r²SCAN+rVV10 on rev-vdW-DF2 geometries gives an ordered monolayer of the thiol C12H23F3S (R-SH → RS* + ½ H2, R = 12,12,12-trifluorododecyl) on clean Ru(0001) (4.54 molecules per nm², 2 per cell) (remark: this kind of calculation missed its lab check; such changes were mostly too negative) a WF shift vs. uncoated substrate of 0.23 eV.
r²SCAN+rVV10 on rev-vdW-DF2 geometries gives an ordered monolayer of the thiol C8H18S (R-SH → RS* + ½ H2, R = octyl) on clean W(110) (3.54 molecules per nm², 1 per cell) (remark: this kind of calculation missed its lab check; such changes were mostly too negative) a WF shift vs. uncoated substrate of -2.26 eV.
optB88-vdW on rev-vdW-DF2 geometries predicts that an ordered monolayer of the phosphonic acid C2H7O3P (R-PO(OH)2 → RPO3H* + ½ H2, R = ethyl) on bare Co(0001) (3.81 molecules per nm², 1 per cell) (remark: this kind of calculation missed its lab check; such changes were mostly too negative; noisy by about 0.05 eV) has a WF shift vs. uncoated substrate of -1.51 eV.
r²SCAN+rVV10 on rev-vdW-DF2 geometries predicts that an ordered monolayer of the thiol C4H10S (R-SH → RS* + H*, R = butyl, H* on a surface anion) on bare rutile TiO2(110) (3.49 molecules per nm², 2 per cell) (remark: this kind of calculation missed its lab check; sensitive to the slab's thickness; such changes were mostly too negative; protons moved, so the layer isn't quite the equation's product) has a ΔWF upon coating (vacuum-level offset, band bending not included) of -1.26 eV.
r²SCAN+rVV10 on rev-vdW-DF2 geometries predicts that an ordered monolayer of the phosphonic acid C10H6F17O3P (R-PO(OH)2 → RPO3H* + H*, R = 1H,1H,2H,2H-perfluorodecyl, H* on a surface anion) on clean Cu₂O(111) surface (2.15 molecules per nm², 2 per cell) (remark: this kind of calculation missed its lab check; such changes were mostly too negative; a non-stoichiometric surface may be more stable; a proton has passed between the heads, so the equation gives their average form; includes a rearrangement of the surface) has a ΔWF upon coating (vacuum-level offset, band bending not included) of 0.23 eV.
optB88-vdW on rev-vdW-DF2 geometries predicts that an ordered monolayer of the aminosilane C14H16F17NSi (O-H* + R-SiMe2(NMe2) → O-SiMe2R* + HNMe2, R = 1H,1H,2H,2H-perfluorodecyl) on α-quartz SiO₂(0001) slab with a geminal hydroxyl coverage of 9.7 OH/nm² (3.25 molecules per nm², 2 per cell) (remark: this kind of calculation missed its lab check; such changes were mostly too negative) has a ΔWF upon coating (vacuum-level offset, band bending not included) of 0.47 eV.
optB88-vdW on rev-vdW-DF2 geometries predicts that an ordered monolayer of the thiol C12H10S (R-SH → RS* + H*, R = biphenyl-4-yl, H* on a surface anion) on bare monoclinic WO3(001) (3.69 molecules per nm², 2 per cell) (remark: this kind of calculation missed its lab check; such changes were mostly too negative; protons moved, so the layer isn't quite the equation's product) has a ΔWF upon coating (vacuum-level offset, band bending not included) of -1.99 eV.
rev-vdW-DF2 gives an ordered monolayer of the phosphonic acid C6H7O3P (R-PO(OH)2 → RPO3H* + ½ H2, R = phenyl) on bare Cu(100) (5.26 molecules per nm², 2 per cell) (remark: this kind of calculation missed its lab check; such changes were mostly too negative; a proton has passed between the heads, so the equation gives their average form) a WF shift vs. uncoated substrate of -1.66 eV.
BEEF-vdW on rev-vdW-DF2 geometries gives an ordered monolayer of the aminosilane C15H35NSi (O-H* + R-SiMe2(NMe2) → O-SiMe2R* + HNMe2, R = undecyl) on hydroxylated α-Al₂O₃(0001) (15.3 bridging OH/nm²) (3.41 molecules per nm², 2 per cell) (remark: this kind of calculation missed its lab check; such changes were mostly too negative) a ΔWF upon coating (vacuum-level offset, band bending not included) of 0.48 eV.
rev-vdW-DF2 predicts that an ordered monolayer of the phosphonic acid C8H19O3P (R-PO(OH)2 → RPO3H* + ½ H2, R = octyl) on clean Au(111) (4.58 molecules per nm², 1 per cell) (remark: this kind of calculation missed its lab check; such changes were mostly too negative; without the herringbone reconstruction) has a WF shift vs. uncoated substrate of -1.18 eV.
rev-vdW-DF2 predicts that an ordered monolayer of the thiol C12H10S (R-SH → RS* + H*, R = biphenyl-4-yl, H* on a surface anion) on bare (-111) surface of the monoclinic polymorph of ZrO₂ (2.25 molecules per nm², 1 per cell) (remark: this kind of calculation missed its lab check; such changes were mostly too negative) has a ΔWF upon coating (vacuum-level offset, band bending not included) of -0.53 eV.
r²SCAN+rVV10 on rev-vdW-DF2 geometries gives an ordered monolayer of the sulfonic acid C18H38O3S (R-SO3H → RSO3* + ½ H2, R = octadecyl) on clean Mo(110) (4.09 molecules per nm², 2 per cell) (remark: this kind of calculation missed its lab check; such changes were mostly too negative) a WF shift vs. uncoated substrate of -3.02 eV.
BEEF-vdW on rev-vdW-DF2 geometries gives an ordered monolayer of the phosphonic acid C10H6F17O3P (R-PO(OH)2 → RPO3H* + ½ H2, R = 1H,1H,2H,2H-perfluorodecyl) on clean Ag(111) (2.78 molecules per nm², 1 per cell) (remark: this kind of calculation missed its lab check; such changes were mostly too negative) a WF shift vs. uncoated substrate of 1.09 eV.
rev-vdW-DF2 gives an ordered monolayer of the thiol C4H10S (R-SH → RS* + H*, R = butyl, H* on a surface anion) on bare (-111) surface of the monoclinic polymorph of HfO₂ (4.58 molecules per nm², 2 per cell) (remark: this kind of calculation missed its lab check; such changes were mostly too negative; protons moved, so the layer isn't quite the equation's product) a ΔWF upon coating (vacuum-level offset, band bending not included) of -0.75 eV.
r²SCAN+rVV10 on rev-vdW-DF2 geometries predicts that an ordered monolayer of the amine C12H27N (R-NH2 → RNH2*, R = dodecyl) on clean TiN(100) surface (4.48 molecules per nm², 2 per cell) (remark: this kind of calculation missed its lab check; such changes were mostly too negative) has a WF shift vs. uncoated substrate of -1.84 eV.
optB88-vdW on rev-vdW-DF2 geometries predicts that an ordered monolayer of the thiol C4H10S (R-SH → RS* + ½ H2, R = butyl) on clean Pt(111) (4.28 molecules per nm², 2 per cell) (remark: this kind of calculation missed its lab check; such changes were mostly too negative; noisy by about 0.05 eV) has a WF shift vs. uncoated substrate of -2.20 eV.